{"formula": "trigonal NbTaC2", "sg": "P3m1", "case": "molybdenum incorporated on the tantalum sublattice, substitution level 1/9", "xc": "DFT-PBEsol", "substitution energy E_sub [eV]": 0.05}
{"formula": "Li4SSe", "sg": "R-3m", "case": "(11-20) surface, 10.4 Å film", "xc": "DFT-PBE", "⟨d_NN⟩ [angstrom]": 2.460, "film thickness (nucleus to nucleus) [angstrom]": 8.491, "closest atom–atom distance [angstrom]": 2.380}